At the DFT (r2SCAN) level, the (110) surface of Co7Ge (C2/m) shows a work function φ of 4.45 eV.